Simulation summary

DFT-HSE06 run on SrMg₂NiF₈ (space group P2/m) finished: theoretical electronic band gap = 6.37 eV